First-principles data

1. β-trisilicon tetranitride (P63/m), point defect Si_i, net spin moment: 1 μB for charge -3, 0 μB for charge -4, metastable defect configuration for charge -3: r²SCAN (remark: an unsure charge correction; such barriers missed their lab check, and real ones can be far lower) classical electron capture barrier at charge -3 from the configuration coordinate diagram 0.03 eV, E_b (Marcus), electron capture, q = -3 0.03 eV
2. w-AlN with 6.25% Si and 2.08% compensating vacancies on the cation sublattice, no applied stress, one SQS realization with cell contents Al44Si3N48, uniformly poled (one domain): PBEsol (remark: not checked against measurements) second-order elastic constant C11 367 GPa, second-order elastic constant C12 131 GPa, second-order elastic constant C13 103 GPa, second-order elastic constant C33 343 GPa, second-order elastic constant C44 108 GPa
3. LuPdGa (Pnma), r2SCAN structure, axes b < a < c: r²SCAN + spin-orbit coupling + Boltzmann transport with a constant mean free path (remark: the same calculation in r2SCAN missed its lab check; may not be converged; so anisotropic that a polycrystal's value can lie far from the mean) Hall carrier density at 295 K from the absolute value of the average Hall coefficient 38.0 ×10²² cm⁻³, Hall mobility at 295 K divided by the mean free path in nm 0.117 cm²/(V s)
4. GaAs (space group F-43m) doped with 3.4×10²⁰ cm⁻³ Be occupying 1.56% of the Ga sublattice, non-SOC calculation, ordered array of neutral impurities, host at its undoped r2SCAN lattice constants: TASK on r²SCAN geometries (remark: not checked against measurements) undoped-host L-valley offset E_L − E_c 0.338 eV, L-valley energy relative to the conduction band edge (doped minus undoped) -0.011 eV